Computed values

transition-state theory on optB88-vdW//r2SCAN+rVV10 (no better than guessing on published processes) gives the initial uptake of RuO4 after the inhibitor acetylacetone (enol) (100 Pa; a layer with a one-molecule gap in each cell wherever it stays) on uncovered TiN(100) vs. amorphous Si3N4 functionalized with NH2 at 4.3/nm² and NH at 4.3/nm² (10 Pa precursor partial pressure) (remark: r2SCAN+rVV10 missed its lab check on sticking probabilities; first steps on ideal surfaces, not a film's selectivity; one patch of a glass that a learned potential made; the slab has a lower form; this approach missed its lab check on selectivity; uptake on TiN(100) is rough) a log10(rate on TiN(100) / rate on Si3N4) at 150 °C of 0.6.